formula & symmetry & case & theory & remark & specific surface energy [J m⁻²] \\
\hline
rhodium gold antimonide Rh$_4$AuSb$_{12}$ & Im$\bar{3}$ & (100) slab & r2SCAN & - & 0.70 \\
AgCd3InTeSe4 & Cm & (001) surface & r2SCAN+rVV10 & - & 0.51 \\
(310) F$_6$OPb$_2$Ti surface & C2/m & - & r2SCAN & perhaps lowered by a distortion & 0.31 \\
(011) Al$_2$Ca$_4$GaO$_{10}$Sc surface & P2$_1$/c & - & PBEsol & - & 1.28 \\
lanthanum gold oxide La$_{15}$AuO$_{24}$ & I4/m & (111) slab & r2SCAN & - & 0.82 \\
scandium hafnium nitride Sc$_2$HfN$_3$ & P$\bar{3}$m1 & (10$\bar{1}$2) slab & r2SCAN+rVV10 & - & 1.78 \\
Zr$_2$VAl$_3$ intermetallic & P6$_3$/mmc & (20$\bar{2}$1) slab & r2SCAN & - & 1.88 \\
MnFe$_6$Co$_4$Al intermetallic & P4/nmm & (101) slab & r2SCAN & - & 2.74 \\
(001) Ca$_5$F$_5$O$_7$WY surface & P1 & - & r2SCAN+rVV10 & - & 0.94 \\
Tl2WO4 & Fddd & (101) surface & r2SCAN+rVV10 & - & 0.22 \\
MgTa5N6 & P63/mmc & (0001) surface & r2SCAN & - & 2.66 \\
(001) Ca$_3$O$_9$Sr$_2$ surface & C2/m & - & r2SCAN & - & 0.45 \\
ScRe3N6 & P6322 & (0001) surface & r2SCAN & may be polar & 2.57 \\
yttrium magnesium indium sulfide YMgInS$_4$ & P4$_1$22 & (110) slab & r2SCAN+rVV10 & - & 0.67 \\
silver copper oxide AgCu$_2$O$_4$ & P2$_1$/c & (110) slab & r2SCAN & - & 0.82 \\
barium strontium hydride BaSrH$_4$ & P4/mmm & (100) slab & r2SCAN & - & 0.39 \\